With HSE06 ΔSCF on r2SCAN+rVV10 geometries, we obtain for a surface Al atom (bonded to F and 3 O; 1.6 Å below the adsorbate-free surface's top heavy atom) beside intact adsorbed EtSH on amorphous Al2O3 with 7.2 F per nm² (coverage 0.90 per nm²) (remark: its lab check passed, but had no case like this; one small patch, and a learned potential made the glass; the surface is metastable, as it has a lower form; a bond of the surface opens) an Al 2p3/2 relative binding energy (substrate line set to zero) of -0.09 eV.